Calculated properties

| compound | symmetry | system | functional | remark | result |
|---|---|---|---|---|---|
| bixbyite In2O3 | Ia-3 | Zn replacing In | HSE06 | - | magnetic moment (q = 0) 1 μB; magnetic moment (q = -1) 0 μB |
| Ca3Zn (001) surface | Cmcm | top layer Ca, then CaZn | r²SCAN | - | E_surf 0.54 J/m2 |
| FNSr2 | Fd-3m | O replacing N | r2SCAN with HSE06 band edges | - | charge-state transition level (−/+) referenced to the VBM 2.06 eV; charge-state transition level (−/+) under the CBM 0.39 eV |
| CaO6Sr2W | I4/m | La replacing Sr, under the most favorable growth conditions for the defect | r2SCAN with HSE06 band edges | further charges may be stable; The perfect crystal gains by a distortion that a defect or a carrier set off in another calculation, so it is probably unstable at 0 K, and these numbers are for the undistorted form | defect formation energy ΔHD,q (q = +1, EF = EV) -3.79 eV |
| CrMoO4F | P4/nmm | (101) surface, ending in half a plane of O over half a plane of F, half a plane of O and Mo | r2SCAN+U | - | E_surf 0.74 J/m2 |
| baddeleyite (O2Zr) | - | Ge replacing Zr complexed with the F interstitial | HSE06 | Ge_Zr–F_i can rearrange into a lower defect; shallow levels aren't counted | lowest stable charge state q_min -3 e |
| As2Cr2Sr (101) surface | I4/mmm | top layer half a plane of Sr, then Cr | r²SCAN | - | sphere-integrated magnetic moment of the topmost chromium atoms 3.29 μB |
| BaF6Ti | R-3m | Al replacing Ti | HSE06 | further charges may be stable | charge-state transition level (−/0) referenced to the VBM 1.43 eV; charge-state transition level (−/0) under the CBM 5.28 eV |
| AgSe2Tm | P212121 | Fe replacing Tm | r2SCAN with HSE06 band edges | further charges may be stable | zero-phonon transition energy for electron capture by the q = 0 defect 1.49 eV; Franck-Condon shift dFC for capture of an electron by a center of charge 0 0.27 eV; avg. phonon energy (e⁻ capture at q = 0) 17 meV; S (Huang–Rhys, lower bound) for e⁻ capture at q = 0 15.3; classical ΔEb for nonradiative electron capture at charge 0 1.40 eV; emission maximum assuming radiative electron capture by a center of charge 0 1.22 eV |
| K2Zn3(SeO3)4 | C2/c | (100) surface, ending in K over Se, from the bulk band edges | HSE06 | - | EA 0.46 eV |
| Cu2GeS4Sr (0001) surface | P3221 | top layer half a plane of Sr, then S, from the bulk band edges | r²SCAN | - | EA 2.22 eV |
| beta-N4Si3 | - | O replacing N complexed with the O interstitial | PBE0 | - | pairing energy for (O_N-O_i)^{0} formed from O_N^{+} + O_i^{-} (positive means attraction) 2.23 eV |
| I3Np (001) surface | Cmcm | top layer I, then NpI, I and I, from the bulk band edges | HSE06 | - | IP 6.62 eV |
| MgTa2O6 | P42/mnm | Al on Mg's site | r2SCAN with HSE06 band edges | further charges may be stable | emission FWHM at 300 K for hole capture in charge state 0 0.70 eV |
| CoNbSi (001) surface | Pnma | top layer Co, then Si | r²SCAN | - | E_surf 3.05 J/m2 |
| Ba3N8O6P6 | P-3 | F replacing O | DD-RSH-CAM | further charges may be stable | charge-state transition level (−/+) referenced to the VBM 3.86 eV; charge-state transition level (−/+) under the CBM 3.57 eV |
| orthorhombic Cu2S4SiZn | - | - | r²SCAN | - | ΔHf -0.68 eV per atom |
| Se3Sn2Sr (103) surface | Immm | top layer Se3Sn2Sr, then Se3Sn2Sr | r2SCAN+rVV10 | - | displacement of surface selenium atoms away from the middle of the slab -0.05 Å; displacement of surface tin atoms away from the middle of the slab -0.11 Å; displacement of surface strontium atoms away from the middle of the slab 0.01 Å |
| GeS (103) surface | Pmma | top layer S, then Ge | r2SCAN+rVV10 | - | displacement of surface sulfur atoms away from the middle of the slab -0.05 Å |
| Bi4Sc5Te (100) surface | I4/m | top layer ScTe, then ScBi | r2SCAN+rVV10 | - | WF 3.42 eV |
| Ba2F4O3W | Cc | native O interstitial | r2SCAN with HSE06 band edges | - | zero-phonon transition energy for electron capture by the q = +1 defect 3.75 eV; Franck-Condon shift dFC for capture of an electron by a center of charge +1 1.62 eV; avg. phonon energy (e⁻ capture at q = +1) 76 meV; S (Huang–Rhys, lower bound) for e⁻ capture at q = +1 21.3; classical ΔEb for nonradiative electron capture at charge +1 0.70 eV; emission maximum assuming radiative electron capture by a center of charge +1 2.13 eV |
| ILaN | C2/m | - | r2SCAN+rVV10 | - | ionization potential (IP) of the isolated layer 5.28 eV; electron affinity of the monolayer 4.42 eV; monolayer thickness t (top to bottom atomic plane) 7.10 Å; strain ε of the layer when freed from the bulk 0.0 %; interlayer d-spacing of the bulk 10.56 Å; shortest interatomic distance between layers 4.19 Å |
| Nb6Zn7 | R-3m | (10-11) surface, ending in half a plane of Nb over 2 Zn and, on the other side, ending in half a plane of Nb over Nb and Zn | r²SCAN | - | mean surface excess energy per unit area 2.21 J/m2; directionally averaged mean tensile surface stress f 1.8 N/m |
| ordered Ba1.5Ca0.5Zn (001) surface | P4mm | top layer Ba, then Zn, Ba and Ca | r²SCAN | - | WF 2.56 eV |
| Ag2CdSnSe2S2 | Fmm2 | interstitial H | r2SCAN+rVV10 with HSE06 band edges | - | charge-state transition level (0/+) referenced to the VBM 0.89 eV; charge-state transition level (0/+) under the CBM 0.02 eV |
| Gd2Si0.875Ge0.125O5 | P21/c | random solid solution | r²SCAN | - | ΔHf -3.51 eV per atom |
| Ag2GeSeS2 | Cmc21 | (010) surface, ending in Ag2Se over Ge, from the bulk band edges | HSE06 | - | IP 6.16 eV |
| NixMn1−xMoO4 (x = 0.75) | P2/c | random solid solution | r2SCAN+U | - | atomic volume 10.8 Å3/atom |
| hexagonal BN | P63/mmc | Sb_i migration, singly negative | HSE06 | The lowest form's or the saddle's largest moves, in the smaller cell and then in HSE06, add up to over 0.8 Å, so HSE06's value is less sure | migration barrier in the (0 0 1) plane 0.01 eV |
| AsIn3Se6 | P-1 | Sn replacing In, 2i position, fractional coordinates 0.04, 0.17, 0.12 | HSE06 | - | charge-state transition level (0/+) referenced to the VBM 1.05 eV; charge-state transition level (0/+) under the CBM 0.36 eV; charge-state transition level (−/0) referenced to the VBM 1.07 eV; charge-state transition level (−/0) under the CBM 0.34 eV |
| CaH4As2O8 | P-1 | (1-10) surface, ending in H over O | r²SCAN | - | E − E_VBM of occupied surface states 0.47 eV; average surface stress (fxx + fyy)/2 (positive in tension) -0.1 N/m |
| KY3F10 | Fm-3m | Zr on Y's site | r2SCAN with HSE06 band edges | further charges may be stable | emission FWHM at 300 K for hole capture in charge state 0 0.77 eV |